First-principles data

Within DFT-PBEsol, Au9Cd3Sn2Pb (space group R3) (remark: doubtful: the cell and its end members may not have kept one structure) is found to have an energy of mixing from Au3CdPb and Au3CdSn in the P3m1 structure of -2.146 meV/atom.